## TiCdCu2S4 [#121], -2.25% biaxial strain in the (110) plane
GGA-PBE results
remark: without LO-TO splitting
highest phonon wavenumber at q = 0 (without LO–TO splitting): 411 1/cm

## RbGe2AsBr2 [#187]
PET-OMat-S (machine-learned potential) results
remark: without LO-TO splitting
highest phonon wavenumber at q = 0 (without LO–TO splitting): 205 1/cm

## InH3O3 [#176]
GGA-PBEsol results
remark: without LO-TO splitting
highest phonon wavenumber at q = 0 (without LO–TO splitting): 3549 1/cm

## BiInN2 [P4/mmm]
GGA-PBE results
remark: without LO-TO splitting
highest phonon wavenumber at q = 0 (without LO–TO splitting): 267 1/cm